Calculated properties

Formula & Case & Method & QTAIM charge of the reacting Sr atom in the transition state [e] & QTAIM charge of the reacting O atom in the transition state [e] & QTAIM charge of the reacting C atom in the transition state [e] & QTAIM charge of the reacting Cl atom in the transition state [e] \\
\hline
bare tetragonal SrTiO3(001), SrO-ended & etch step CH3Cl(g) → CH3 (on 1 O and 1 Sr) + Cl (on 2 Sr) (CH3Cl breaking its C-Cl bond), 1.21 nm² cell & r²SCAN+rVV10 & 1.60 & -1.28 & 0.14 & -0.57 \\